Computed values

Within MACE-MPA-0 (machine-learned potential), Hf2SnGeO8 (Immm) (-2.4% biaxial strain in the (001) plane) is found to have a volume of 11.5 Å³ per atom.

Ti2Ag (I4/mmm) was studied in GGA-PBE, where its volume equals 17.4 Å³ per atom.

Co4GeSi3 (R3) ((10-10) biaxial strain, ε = +2%) was studied in GFN1-xTB (tight binding), where its volume equals 11.8 Å³ per atom.

Within GGA-PBE, MoO9Se2 (P-3m1) is found to have a volume of 12.7 Å³ per atom.

Within GGA-PBE, Fe2Cu5Al (Pbam) is found to have a volume of 12.3 Å³ per atom.

Within PET-OMAD-S (machine-learned potential), BNaSe2 (P3m1) is found to have a volume of 20.6 Å³ per atom.

Within DFT-LDA, C2NbTa (P-3m1) is found to have a volume of 11.5 Å³ per atom.

CuBiOTe (P4/nmm) (+0.5% biaxial strain in the (001) plane) was studied in MS2, where its volume equals 19.0 Å³ per atom.

Within GGA-PBEsol, KScAg4O4 (I-4m2) (at 20 GPa) is found to have a volume of 12.6 Å³ per atom.

Within PET-OMat-S (machine-learned potential), Mo2Si4WZr (Pmm2) is found to have a volume of 15.9 Å³ per atom.

Within GGA-PBE, AlAs2Ga2InSb2 (Cm) (under 2 GPa pressure) is found to have a volume of 27.3 Å³ per atom.

Within DFT-LDA, Pb4SSeTe2 (Pmmm) is found to have a volume of 29.1 Å³ per atom.

Within GGA-PBE, CdPbSeTe (R3m) ((0001) biaxial strain, ε = -1.5%) is found to have a volume of 28.7 Å³ per atom.

Within r2SCAN meta-GGA, Mo2W (P-3m1) ((0001) biaxial strain, ε = -0.5%) is found to have a volume of 15.7 Å³ per atom.

C8Si7Sn (R3m) was studied in SevenNet-0+D3(BJ) (machine-learned potential), where its volume equals 11.0 Å³ per atom.

Within PET-OMAD-S (machine-learned potential), O10Ta3V (Pm) (under 2.5 GPa pressure) is found to have a volume of 13.1 Å³ per atom.

Within GGA-PBEsol, HfSi4Ti2Zr (Pmmm) is found to have a volume of 15.7 Å³ per atom.

Ge2NbO8Y (I-4) (+1% uniaxial deformation along [100]) was studied in SevenNet-l3i5 (machine-learned potential), where its volume equals 11.0 Å³ per atom.

Rb4Pd3Ni3S8 (C2) (+1% biaxial strain in the (001) plane) was studied in r2SCAN+rVV10, where its volume equals 23.2 Å³ per atom.

C5Hf4W (R-3m) ((0001) biaxial strain, ε = +1%) was studied in GGA-PBEsol, where its volume equals 11.9 Å³ per atom.

Within MACE-MPA-0 (machine-learned potential), AuO6PSn2 (Pmm2) is found to have a volume of 13.5 Å³ per atom.

Within r2SCAN meta-GGA, B2 PtAl (Pm-3m) (-0.75% biaxial strain in the (001) plane) is found to have a volume of 14.4 Å³ per atom.

Within GGA-PBEsol, AlWN2 (P-6m2) is found to have a volume of 9.5 Å³ per atom.

MoSe4W (P-6m2) was studied in PBE+D3(BJ), where its volume equals 20.1 Å³ per atom.